Calculated properties

With r²SCAN+rVV10, we obtain for the etch step (*O)3Si(OH) + HF(g) + NH3(g) → (*O)2SiF(OH) + *OH + NH3(g) (HF breaking the Si-O back bond, with NH3 as the proton's relay) on amorphous SiO2 with 2.1 OSiMe3 and 2.1 OH per nm² (at the Si that starts bonded to O at 1.60, O at 1.61, O at 1.62 and O at 1.65 Å, whose 1.61 Å bond breaks, 1.45 nm² cell) (remark: this method missed its lab check on barriers; a lower path may exist; a proton is already shared or passed in the adsorbed state; one patch of a glass that a learned potential made; one site of one small amorphous model) an E$_{act}$ (adsorbed reactants → TS) of 1.64 eV.
Calculations on the etch step (*Ge)(*GeH)2Ge(CH3) + HF(g) → (*Ge)(*GeH)GeF(CH3) + *GeH2 (HF breaking the Ge-Ge chain bond) on Ge(110), with one H on each top Ge atom (1.36 nm² cell) with HSE06-D3(BJ)//r²SCAN+rVV10 with a ωB97M-V cluster correction (remark: r2SCAN+rVV10 missed its lab check on barriers) yield an E$_{act}$ (adsorbed reactants → TS) of 2.35 eV, a ΔE$_{TS}$ vs. isolated reactants of 2.19 eV and a back-reaction barrier of 1.47 eV.